bare silicon (100) with p(2×2) dimer buckling, one impact of a neutral 15 eV Ar atom, projectile launched perpendicular to the surface, aimed to miss top-layer silicon by 1.79 Å and silicon 1.4 Å deep by 0.84 Å, 0 K substrate, depths taken from the highest host atom, negative above it by r²SCAN molecular dynamics (remark: one trajectory, not a mean) → distance from the projectile to its nearest atom (at 1.3 fs) 3.79 Å, distance from the projectile to its nearest atom (at 8.9 fs) 3.23 Å, distance from the projectile to its nearest atom (at 16.6 fs) 2.73 Å, distance from the projectile to its nearest atom (at 24.5 fs) 2.34 Å, distance from the projectile to its nearest atom (at 33 fs) 2.18 Å, distance from the projectile to its nearest atom (at 42.6 fs) 2.00 Å
adsorbate-free W(100), one impact of a neutral 25 eV He atom, projectile launched perpendicular to the surface, aimed to miss top-layer tungsten by 0.70 Å and tungsten 1.5 Å deep by 1.64 Å, 0 K substrate, depths taken from the highest host atom, negative above it by r²SCAN molecular dynamics (remark: one trajectory, not a mean) → distance from the projectile to its nearest atom (at 0.4 fs) 3.49 Å, distance from the projectile to its nearest atom (at 2.2 fs) 2.86 Å, distance from the projectile to its nearest atom (at 4.1 fs) 2.23 Å, distance from the projectile to its nearest atom (at 6 fs) 1.63 Å, distance from the projectile to its nearest atom (at 8.1 fs) 1.12 Å, distance from the projectile to its nearest atom (at 8.6 fs) 1.09 Å